Calculated properties

1. ordered Zr0.75Ti0.25N in R-3m, No. 166, pair: Ti Zr: PET-MAD scaled to r2SCAN, in a cluster expansion on structures that the potential relaxed and DFT didn't disordering temperature by a learned potential's cluster expansion, scaled to DFT 150 K, temperature of full disorder by a learned potential's cluster expansion, scaled to DFT 160 K, share of antisites at 1000 K by a learned potential's cluster expansion, scaled to DFT 75 %, ordering energy by a learned potential's cluster expansion, scaled to DFT 5 meV per atom